Q: What does PET-MAD-S 1.6 (machine-learned potential) give for HgP2 [I4122]?
A: The frequency of the lowest Γ-point optical mode (negative values denote imaginary frequencies) is 34.96 cm^-1.

Q: What does MACE-MPA-0 (machine-learned potential) give for Nb3HfCN3 [P4mm]?
A: The frequency of the lowest Γ-point optical mode (negative values denote imaginary frequencies) is 61.99 cm^-1.

Q: What does PBEsol give for Ni<sub>5</sub>Ta [F-43m, #216] (-2.4% uniaxial deformation along [111])?
A: The frequency of the lowest Γ-point optical mode (negative values denote imaginary frequencies) is 94.86 cm^-1.

Q: What does r2SCAN give for La<sub>3</sub>S<sub>8</sub>Y [P1, #1]?
A: The frequency of the lowest Γ-point optical mode (negative values denote imaginary frequencies) is 59.34 cm^-1, the mean electronic dielectric constant ε<sub>∞</sub> is 6.086 and the static refractive index n(0) averaged over directions is 2.467.

Q: What does PBEsol give for ordered Rb<sub>0.5</sub>Li<sub>0.5</sub>Br [Immm, #71] (at p = 1.5 GPa)?
A: The frequency of the lowest Γ-point optical mode (negative values denote imaginary frequencies) is 34.19 cm^-1, the mean electronic dielectric constant ε<sub>∞</sub> is 2.934 and the static refractive index n(0) averaged over directions is 1.713.

Q: What does r2SCAN give for B3PAsSb [P3m1] (-2.25% biaxial strain in the (0001) plane, other dimensions held)?
A: The frequency of the lowest Γ-point optical mode (negative values denote imaginary frequencies) is 107.6 cm^-1.

Task: estimate the PET-OMat-S (machine-learned potential) result for Cu<sub>4</sub>ScY<sub>3</sub> [P4/mmm, #123].
Answer: frequency of the lowest Γ-point optical mode (negative values denote imaginary frequencies) 57.87 cm^-1

Task: estimate the r2SCAN result for HfNiSi [P4/nmm, #129].
Answer: frequency of the lowest Γ-point optical mode (negative values denote imaginary frequencies) 112.0 cm^-1

Q: What does HSE06 give for AuTi<sub>5</sub> [Cmmm, #65]?
A: The frequency of the lowest Γ-point optical mode (negative values denote imaginary frequencies) is 101.5 cm^-1.

Task: estimate the PBEsol result for Ca3La2 [R-3m] (at 6 GPa).
Answer: frequency of the lowest Γ-point optical mode (negative values denote imaginary frequencies) 29.65 cm^-1

Task: estimate the PBEsol result for K2Ga2S2TeSe [Pm].
Answer: frequency of the lowest Γ-point optical mode (negative values denote imaginary frequencies) 10.02 cm^-1

Q: What does PBEsol give for LiBaAlSb2 [I-4m2]?
A: The frequency of the lowest Γ-point optical mode (negative values denote imaginary frequencies) is 67.43 cm^-1, the κ<sub>l</sub>,avg (300 K) is 1.842 W/(m K), the lattice thermal conductivity perpendicular to the c axis at 300 K is 2.031 W/(m K), the phonon thermal conductivity along the c-axis at 300 K is 1.463 W/(m K) and the average lattice thermal conductivity of the isotopically pure crystal at 300 K is 1.855 W/(m K).

Task: estimate the HISS result for Fe<sub>2</sub>TaZr [P4/mmm, #123] (in the ZrTaRu<sub>2</sub> lattice) (remark: doubtful).
Answer: frequency of the lowest Γ-point optical mode (negative values denote imaginary frequencies) -107.8 cm^-1

Task: estimate the vdW-DF-cx result for CdLa<sub>2</sub>O<sub>2</sub> [I4/mmm, #139].
Answer: frequency of the lowest Γ-point optical mode (negative values denote imaginary frequencies) 84.89 cm^-1

Q: What does HSE06 give for CaSnWO6 [P312]?
A: The frequency of the lowest Γ-point optical mode (negative values denote imaginary frequencies) is 69.27 cm^-1.

Q: What does PBEsol give for Au<sub>2</sub>MgSnSr [I-4m2, #119]?
A: The frequency of the lowest Γ-point optical mode (negative values denote imaginary frequencies) is 53.77 cm^-1.